formula	symmetry	functional	result
n = 3 Ruddlesden-Popper Ca4Ti3O10	-	DFT-r2SCAN	volume 11.7 Å³/atom
TiSn2O6	P-421m	DFT-HSE06	computed band gap 3.72 eV